First-principles data

Task: estimate the a collision-limit estimate on ωB97M(2)//PBE0-D3(BJ) result for the gas-phase reaction GeH3(NMe2) → GeH2(NMe2) + H (remark: not checked against measurements).
Answer: upper bound on log10(k∞/s⁻¹) at 200 °C -20.2, upper bound on log10(k∞/s⁻¹) at 300 °C -13.7 and upper bound on log10(k∞/s⁻¹) at 400 °C -9.2

Task: estimate the a collision-limit estimate on ωB97M-V//PBE0-D3(BJ) result for the gas-phase reaction SiF3(OMe) → SiF3 + OMe (remark: not checked against measurements).
Answer: upper bound on log10(k∞/s⁻¹) at 200 °C -39.0, upper bound on log10(k∞/s⁻¹) at 300 °C -28.9 and upper bound on log10(k∞/s⁻¹) at 400 °C -21.8

Task: estimate the a collision-limit estimate on ωB97M(2)//PBE0-D3(BJ) result for the gas-phase reaction WCl5(OMe2) → WCl5 + Me2O (remark: not checked against measurements; spin-orbit coupling is treated only roughly).
Answer: upper bound on log10(k∞/s⁻¹) at 200 °C 8.9, upper bound on log10(k∞/s⁻¹) at 300 °C 10.4 and upper bound on log10(k∞/s⁻¹) at 400 °C 11.4

Q: What does a collision-limit estimate on ωB97M-V//PBE0-D3(BJ) give for the gas-phase reaction Co(CO)2(NO)(py) → Co(CO)(NO)(py) + CO (py: pyridine) (remark: not checked against measurements; the functionals disagree widely; spin-contaminated)?
A: The upper bound on log10(k∞/s⁻¹) at 200 °C is 7.3, the upper bound on log10(k∞/s⁻¹) at 300 °C is 9.2 and the upper bound on log10(k∞/s⁻¹) at 400 °C is 10.5.

Task: estimate the a collision-limit estimate on ωB97M-V//PBE0-D3(BJ) result for the gas-phase reaction WEtCl5 → WCl5 + Et (remark: not checked against measurements; spin-orbit coupling is treated only roughly).
Answer: upper bound on log10(k∞/s⁻¹) at 200 °C 11.0 and upper bound on log10(k∞/s⁻¹) at 300 °C 12.4

Q: What does a collision-limit estimate on r²SCAN-D4//PBE0-D3(BJ) give for the gas-phase reaction [BH2(NEt2)]2 → 2 BH2(NEt2) (remark: not checked against measurements; at the collision or kT/h limit)?
A: The upper bound on log10(k∞/s⁻¹) at 300 °C is 13.1.

Q: What does a collision-limit estimate on ωB97M-V//PBE0-D3(BJ) give for the gas-phase reaction Ti(OH)(OMe)3 → Ti(OMe)3 + OH (remark: not checked against measurements)?
A: The upper bound on log10(k∞/s⁻¹) at 200 °C is -27.6, the upper bound on log10(k∞/s⁻¹) at 300 °C is -19.4 and the upper bound on log10(k∞/s⁻¹) at 400 °C is -13.7.

Task: estimate the a collision-limit estimate on r²SCAN-D4//PBE0-D3(BJ) result for the gas-phase reaction AlH(NMe2)2 → Al(NMe2)2 + H (remark: not checked against measurements).
Answer: upper bound on log10(k∞/s⁻¹) at 200 °C -21.5, upper bound on log10(k∞/s⁻¹) at 300 °C -14.8 and upper bound on log10(k∞/s⁻¹) at 400 °C -10.1

Q: What does a collision-limit estimate on ωB97M-V//PBE0-D3(BJ) give for the gas-phase reaction SiH2(OMe2) → SiH2 + Me2O (remark: not checked against measurements)?
A: The upper bound on log10(k∞/s⁻¹) at 200 °C is 7.8, the upper bound on log10(k∞/s⁻¹) at 300 °C is 9.3 and the upper bound on log10(k∞/s⁻¹) at 400 °C is 10.4.

Task: estimate the a collision-limit estimate on ωB97M(2)//PBE0-D3(BJ) result for the gas-phase reaction V(NtBu)H3 → V(NtBu)H2 + H (remark: not checked against measurements).
Answer: upper bound on log10(k∞/s⁻¹) at 200 °C -10.6, upper bound on log10(k∞/s⁻¹) at 300 °C -5.8 and upper bound on log10(k∞/s⁻¹) at 400 °C -2.3

Q: What does a collision-limit estimate on r²SCAN-D4//PBE0-D3(BJ) give for the gas-phase reaction Nb(O)Me3 → Nb(O)Me2 + Me (remark: not checked against measurements; a structure keeps a stray imaginary mode)?
A: The upper bound on log10(k∞/s⁻¹) at 200 °C is -13.9, the upper bound on log10(k∞/s⁻¹) at 300 °C is -8.3 and the upper bound on log10(k∞/s⁻¹) at 400 °C is -4.4.

Q: What does a collision-limit estimate on ωB97M-V//PBE0-D3(BJ) give for the gas-phase reaction [Sr(NH2)2]2 → 2 Sr(NH2)2 (remark: not checked against measurements)?
A: The upper bound on log10(k∞/s⁻¹) at 200 °C is -12.8, the upper bound on log10(k∞/s⁻¹) at 300 °C is -7.3 and the upper bound on log10(k∞/s⁻¹) at 400 °C is -3.5.